Task: estimate the DFT-r2SCAN result for diffusion of interstitial Ti in zirconium diboride (ZrB2) (No. 191).
Answer: QTAIM charge of Ti in the ground-state configuration 0.80 e, Ti magnetic moment in the lowest-energy configuration 0 μ_B, ΔV_rel (ground state) 24.4 Å3, shortest Ti-Zr distance in the lowest-energy state 1.93 Å and shortest Ti-B distance in the lowest-energy state 2.12 Å

Task: estimate the HSE06 ΔSCF on r²SCAN+rVV10 geometries result for a Ge atom (bonded to 4 Cl, and to 2 O of the surface) of intact adsorbed GeCl4 on amorphous HfO2 with 6.7 OH groups/nm² (surface coverage 0.84 nm⁻²) (remark: not checked against measurements; one small patch, and a learned potential made the glass; a 3p hole stands in for the 3d one; at best metastable, as a reacted form is lower).
Answer: Ge 3d5/2 binding energy shift relative to Ge bonded to 4 Cl in gas-phase GeCl4 -2.84 eV

Task: estimate the DFT-r2SCAN result for diffusion of the pair of substitutional Cl and a vacancy on Cu sites along the Σ5 (310)[001] symmetric tilt grain boundary in θ-CuAl2 (remark: not checked against measurements; a lower path may exist).
Answer: migration energy along [001] 1.65 eV

Task: estimate the r²SCAN+rVV10 result for the band of the O-H stretch of hydrogen-bonded OH bonded to Si (one mode per cell) at the reacting site after the step O-H* + HfCl4 → O-HfCl3* + HCl on (101) surface of α-cristobalite SiO2 with 4.9 Q³ silanols/nm² (supercell cross-section 1.6 nm²) (remark: such values missed their lab check in r2SCAN+rVV10; the product may have lower forms).
Answer: harmonic normal-mode frequency 3634 cm⁻¹ and harmonic wavenumber ν̃ of the deuterated analogue (D instead of H) 2647 cm⁻¹

Task: estimate the DFT-r2SCAN result for N on O's site in hexagonal La2O3 (P-3m1) (net spin 0 μB at charge +7 and 1 μB at charge +6, in a metastable form at charge +6) (remark: it has rearranged away from the named sites; one charge is never the lowest (negative U); an unsure charge correction).
Answer: ΔQ in the one-dimensional configuration coordinate diagram (+7/+6) 5.59 amu^½ Å and maximum ionic displacement between the +7 and +6 charge states 0.29 Å

Q: What does PW6B95-D3(BJ)//ωB97X-D3(BJ) give for the reactant complex of the gas-phase abstraction Ni(EtCp)2 + OH → Ni(cyclo[C(CH2CH2)CHCHCHCH])(EtCp) + H2O (multiplicity: doublet) (remark: not checked against measurements)?
A: The H(298 K) − ΣH(free reactants, 298 K) is -102.9 kJ/mol.

Task: estimate the r²SCAN+rVV10 result for an isolated In atom on suspended single-layer h-BN containing a V_B, strained 4% biaxially in tension (transition-state structure for through-plane migration across the sheet).
Answer: absolute out-of-plane displacement from the sheet mid-plane 0.00 Å, net Bader charge of In 1.61 e, μ_In (Hirshfeld) 0.00 μ_B, M_tot 0.0 μ_B, minimum In–N separation 1.91 Å and deformation energy of the sheet 0.83 eV

Q: What does r²SCAN+rVV10 give for the reaction N-H* + Co(iPr-amd)2 → N-Co(iPr-amd)* + HiPr-amd (first ligand exchange; iPr-amd = N,N'-diisopropylacetamidinato) on β-Si3N4(0001) surface with 6.0 NH2/nm² and 6.0 NH/nm² (periodic surface cell, 1.50 nm²)?
A: The Bader atomic charge Q(H) of the reacting atom in the transition-state structure is 0.52 e and the Bader atomic charge Q(Co) of the reacting atom in the transition-state structure is 1.21 e.

Task: estimate the one-shot HSE06 on r²SCAN+rVV10 orbitals and geometries result for an unsupported (110) slab of rutile TiO2 (space group P42/mnm) containing 6 cation layers (2x1 cell, bare film, Ce-doped at 1 Ti sites, cell area 38 Å², dopants in the central layers) (remark: not checked against measurements; one-shot gaps come out too wide in this compound; the k-mesh can miss a band edge).
Answer: electron affinity χ on the side with the higher vacuum level 4.66 eV, electron affinity (EA) on the lower-vacuum-level side 4.23 eV and calculated band gap Eg (counting any surface states) 3.80 eV

Q: What does PBEsol (partly with r²SCAN force constants) + T-matrix and Boltzmann transport give for N on Se's site in zinc-blende ZnSe (F-43m) (charge -1, no free-carrier scattering, 1e20 defects/cm³) (remark: the same calculation in r2SCAN missed its lab check on dopants that give free carriers; the defect's scattering is probably a little low)?
A: The κL (300 K, boundary MFP 20 nm) is 3.24 W/m-K, the κL (300 K, boundary MFP 100 nm) is 6.23 W/m-K and the κL (300 K, boundary MFP 1000 nm) is 11.0 W/m-K.

Task: estimate the RPBE on r²SCAN geometries result for Nb on Zr's site in ZrC (Fm-3m) (rich limits set by the pure elements or spontaneous vacancies, ignoring other compounds) (remark: not checked against measurements).
Answer: Nb impurity formation energy in the Zr-rich limit, referenced to bulk Nb -0.54 eV and Nb impurity formation energy in the C-rich limit, referenced to bulk Nb -1.41 eV

Q: What does DFT-PBEsol give for Ni solute substituting for Ag at the edge dislocation with Burgers vector 1/2⟨110⟩ in silver (Ag) (No. 225) (b = 1/2⟨110⟩, line direction ⟨112⟩, slip plane (111), defect spacing of 9.9 Å along the line)?
A: The distance between Ni and its closest neighboring atom in the bulk is 2.80 Å and the q_Löwdin(Ni), bulk is 0.06 e.